DFT results

* (101)-oriented α-cristobalite SiO2 with a single-silanol surface concentration of 4.9 × 10¹⁴ cm⁻², Cl atom (in Cl4Ta; bonded to Ta; accepting an H bond from O; one of 3 alike) of the adsorbed product of the step O-H* + TaCl5 → O-TaCl4* + HCl, coverage 0.61 per nm²: r2SCAN ΔSCF on r2SCAN+rVV10 geometries (remark: not checked against measurements; the product may have lower forms) Cl 2p3/2 binding energy shift relative to the average over inequivalent Cl atoms bonded to Ta in gas-phase TaCl5 -1.20 eV, initial-state part of the Cl 2p3/2 shift (relative to Cl bonded to Ta in gaseous TaCl5, the mean over its unlike such atoms) -0.58 eV, final-state (screening) part of the Cl 2p3/2 shift (relative to Cl bonded to Ta in gaseous TaCl5, the mean over its unlike such atoms) -0.62 eV
* pristine ruthenium (0001) substrate, Cl atom (bonded to Si) of intact adsorbed SiCl2, coverage 0.99 per nm²: PBEsol ΔSCF on r2SCAN+rVV10 geometries (remark: not checked against measurements; at best metastable, as a reacted form is lower) Cl 2p3/2 XPS chemical shift referenced to Cl bonded to Si in the free SiCl2 molecule after addition of the adsorbate-free surface's work function -2.25 eV
* pristine monoclinic HfO2(-111), Cl atom (bonded to Mo, and to Hf of the surface; one of 2 alike) of intact adsorbed MoO2Cl2, coverage 0.76 per nm²: HSE06 ΔSCF on r2SCAN+rVV10 geometries (remark: not checked against measurements) Cl 2p3/2 XPS chemical shift referenced to the Cl atom bonded to Mo in the free MoO2Cl2 molecule -2.64 eV
* amorphous Al2O3 with 7.2 OH per nm², Cl atom (bonded to Al; accepting an H bond from O; one of 2 alike) of intact adsorbed AlMeCl2, coverage 0.90 per nm²: PBEsol ΔSCF on r2SCAN+rVV10 geometries (remark: not checked against measurements; one small patch, and a learned potential made the glass; the surface is metastable, as it has a lower form) core-level Cl 2p3/2 binding-energy shift (relative to Cl bonded to Al in gaseous AlMeCl2) -1.56 eV
* pristine iridium (111) substrate, Cl atom (bonded to Mo) of intact adsorbed MoOCl4, coverage 0.98 per nm²: RPBE ΔSCF on r2SCAN+rVV10 geometries (remark: not checked against measurements; partly dissociated, with a bond stretched by over 18%; at best metastable, as a reacted form is lower; a charge-transfer final state, so the main line may lie higher) Cl 2p3/2 XPS chemical shift referenced to Cl bonded to Mo in the free MoOCl4 molecule after addition of the adsorbate-free surface's work function -2.61 eV